First-principles data

compound	symmetry	system	theory	remark	result
half-Heusler NiLuSb	F-43m, No. 216	-	DFT-r2SCAN	-	magnetic moment per atom 0.00 μ_B/atom
orthorhombic AlEr2	Pnma, No. 62	(013) facet	DFT-r2SCAN	-	work function 3.50 eV
rhombohedral WLa6O12	R-3, No. 148	(0001) facet	r²SCAN+rVV10	-	electron affinity E_ea calculated with a semilocal XC functional 2.23 eV; E_vac − E_VBM (semilocal DFT) 5.78 eV
CaZrNi2As2	P63/mmc	-	r²SCAN+rVV10	-	formation energy -0.97 eV/atom
tetragonal Al7InMg16Ag8Te32	I-42m, No. 121	-	HSEsol	-	magnetic moment per atom 0.00 μ_B/atom
rhombohedral Ir2Sr3O9	R-3c, No. 167	-	DFT-HSE06	-	largest site-resolved magnetic moment 1.03 μB; volume magnetization μ_0M 0.00 T; energy change from FM to the most stable non-FM ordering -43 meV per magnetic atom
rhombohedral NbTeSe	R3m, No. 160	-	r²SCAN+D4	the magnetic order is undecided	largest site-resolved magnetic moment 0.52 μB; volume magnetization μ_0M 0.13 T; modulus of the electron spin polarization P(E_F) 65 %; energy change from FM to the most stable non-FM ordering 1 meV per magnetic atom
monoclinic Sn4Zr3Sb2	C2, No. 5	(20-1) facet	DFT-r2SCAN	-	work function 4.05 eV
CuPt-type In0.5Ga0.5P	-	-	DFT-r2SCAN	-	bulk modulus B_0 75 GPa
cubic ordered ZnTe0.875Se0.125	F-43m, No. 216	-	r²SCAN+rVV10	-	formation energy -0.56 eV/atom
monoclinic HgCu2SiSeS3	Cm, No. 8	-	DFT-r2SCAN	-	average volume per atom 20.0 A^3/atom
tetragonal PrLi2Ge2	I4/mmm, No. 139	-	DFT-r2SCAN	-	bulk modulus B_0 52 GPa
chalcopyrite SnMgAs2	I-42d, No. 122	-	DFT-r2SCAN	-	electronic contribution to the dielectric constant from r2SCAN 9.72
rhombohedral InPt3Na2	R-3m, No. 166	-	DFT-r2SCAN	-	bulk modulus B_0 108 GPa
trigonal Hg4Ti8CN3	P-3m1, No. 164	neutral V_N defect, under nitrogen-rich conditions	DFT-r2SCAN	-	defect formation energy 4.93 eV
orthorhombic Hg2MgSe2S	Cmc2_1, No. 36	-	r²SCAN+rVV10	without LO-TO splitting	top zone-centre optical mode 362 1/cm